{"formula": "Zr2TiS3Se3", "case": "Sc substituting for Zr (ScZr) (next to 3 S and 3 Se) in a sheet, site fraction 1/6", "xc": "r²SCAN+rVV10", "remark": "doubtful", "electron work function [eV]": 6.45}
{"formula": "Ru4Rh", "sg": "P-3m1, no. 164", "case": "(10-11) facet, thickness t = 9.3 Å", "xc": "DFT (PBEsol)", "electron work function [eV]": 4.81}
{"formula": "Cr2C (dichromium carbide)", "sg": "R-3m, no. 166", "case": "(11-20) facet, thickness t = 6.9 Å", "xc": "DFT (PBEsol)", "electron work function [eV]": 4.23}
{"formula": "La2Sc2Sb2P", "sg": "I4/mmm, no. 139", "case": "(100) facet, thickness t = 9.6 Å", "xc": "DFT (PBEsol)", "electron work function [eV]": 3.29}
{"formula": "Pd8AuIn2", "sg": "Immm", "case": "(001) surface, 12.0 Å film", "xc": "DFT (r2SCAN)", "electron work function [eV]": 4.75}
{"formula": "RuIn3", "case": "slab cut parallel to the (100) plane, t ≈ 7 Å, outermost In atoms replaced with Pb", "xc": "DFT (r2SCAN)", "electron work function [eV]": 4.14}
{"formula": "Mn2ZnO6", "sg": "P-31m, no. 162", "case": "(11-20) facet, thickness t = 9.6 Å", "xc": "DFT (PBEsol)", "electron work function [eV]": 6.45}
{"formula": "Ti2CF2 MXene", "case": "2D sheet, 3-layer stack", "xc": "mBEEF", "electron work function [eV]": 4.90}
{"formula": "SrNiIn4", "sg": "Cmcm, no. 63", "case": "(110) facet, thickness t = 8.6 Å", "xc": "DFT (PBEsol)", "electron work function [eV]": 3.45}
{"formula": "Ag2Cu3", "case": "slab cut parallel to the (101) plane, t ≈ 8 Å, outermost Ag atoms replaced with Ir", "xc": "hybrid DFT (HSE06)", "electron work function [eV]": 4.79}
{"formula": "SrTl", "case": "slab cut parallel to the (110) plane, t ≈ 8 Å, outermost Sr atoms replaced with Mg", "xc": "WC", "electron work function [eV]": 3.73}
{"formula": "Ti2Ge", "sg": "I4/mcm, no. 140", "case": "(101) facet, thickness t = 7.8 Å", "xc": "DFT (r2SCAN)", "electron work function [eV]": 3.67}